r2SCAN predicts that Ti₆Ni₅Ir [C2/m] has a number of 3d electrons per titanium atom in filled states of 2.9, an occupied Ti 3d band center relative to the Fermi level of -2.31 eV, a number of 3d electrons per nickel atom in filled states of 8.8, an occupied Ni 3d band center relative to the Fermi level of -2.51 eV, a number of 5d electrons per iridium atom in filled states of 8.0 and an occupied Ir 5d band center relative to the Fermi level of -3.88 eV.
r²SCAN+rVV10 predicts that Co₃RhTe₈ [C2/m] has an interband ε2 averaged over 800–2500 nm of 24.
r2SCAN predicts that Ba₂RhSbO₆ [Fm3̄m] has an optical reflectivity R at 450 nm of 21 %, an optical reflectivity R at 550 nm of 20 %, an optical reflectivity R at 633 nm of 18 % and an optical reflectivity R at 650 nm of 17 %.
r2SCAN gives FrTl₂F₇ [Cmmm] an energy above the convex hull of 0.0 meV per atom, a ρ of 7.18 g/cc and a formation energy per atom including spin-orbit coupling of -2.216 eV per atom.
r2SCAN gives Fe₂Pd₅Au₅ [C2/m] a number of 3d electrons per iron atom in filled states of 6.4, an occupied Fe 3d band center relative to the Fermi level of -4.02 eV, a number of 4d electrons per palladium atom in filled states of 9.4, an occupied Pd 4d band center relative to the Fermi level of -2.58 eV, a number of 5d electrons per gold atom in filled states of 9.7 and an occupied Au 5d band center relative to the Fermi level of -4.59 eV.
r²SCAN+U predicts that Na2CrMoO4 [P2/m] has a mean atomic volume of 11.0 A^3/atom.
r2SCAN predicts that Li₃LaSm₂Se₆ [C2/m] has an enthalpy of formation of -1.95 eV per atom.
r2SCAN predicts that La₂RhAuC [P4/mmm] has an optical reflectivity R at 450 nm of 49 %, an optical reflectivity R at 550 nm of 57 %, an optical reflectivity R at 633 nm of 52 % and an optical reflectivity R at 650 nm of 51 %.
r2SCAN gives CdMnPa₂O₈ [C2] a zz component of the Cd electric-field-gradient tensor in its principal axis system of -8.72 ×10²¹ V/m², an asymmetry parameter of the electric field gradient at Cd of 0.20, a zz component of the Mn electric-field-gradient tensor in its principal axis system of 2.01 ×10²¹ V/m², an asymmetry parameter of the electric field gradient at Mn of 0.87, an absolute value of the nuclear quadrupole coupling constant of manganese of 16.0 MHz and a highest NQR transition frequency for Mn of 4.33 MHz.
r²SCAN+U predicts that BaEu(OH)₂Cl₂ [P3m1] has a mean Eu spin magnetic moment including the spin polarization it induces of 6.99 Bohr magnetons.
r²SCAN+U predicts that MnPtO4 [Cmmm] has a ρ of 8.56 g/cc.
r2SCAN predicts that recoil-free γ-ray resonance absorption by tin-119 in ScZrCu₂Sn₂ [P3m1] has an average Mössbauer isomer shift (IS) referenced to CaSnO₃ or SnO₂ of 1.57 mm/s.